DFT results

compound  space group  system  method  remark  E_form [eV]
Li2TaNbO6  R-3  neutral Ta-on-Nb antisite, 40-atom cell, from the pure elements  DFT-PBEsol  -  -0.62
InGa5As2Sb4  P3m1  neutral Ga vacancy (site 4 of 5), 36-atom cell, from the pure elements  PBEsol+D3(BJ)  doubtful: it includes the strain energy of another functional's geometry  2.33
hexagonal CaNa4CS  No. 187  neutral C vacancy defect, 28-atom cell, from the pure elements  PET-MAD-S 1.6 (machine-learned potential)  -  -0.51
orthorhombic NiPdSi2  No. 31  neutral Si vacancy defect (site 2 of 2), 32-atom cell, from the pure elements  vdW-DF  doubtful: it includes the strain energy of another functional's geometry  -0.20
SiGeC2  P-4m2  neutral Ge-on-C antisite (next to 2 Ge and 2 Si), 32-atom cell, from the pure elements  DFT (r2SCAN)  -  4.14
TiNiSi2  P4/mmm  neutral Si-on-Ti antisite, 32-atom cell, from the pure elements  DFT-PBE  doubtful: it includes the strain energy of another functional's geometry  3.32
hexagonal Ru2B3  No. 194  neutral B vacancy defect (3-fold site), 40-atom cell, Ru-rich  PET-MAD-S 1.6 (machine-learned potential)  -  0.83
ZrSn2S4Se2  P3m1  neutral Sn interstitial, 36-atom cell, from the pure elements  PBE+D3(BJ)  -  0.55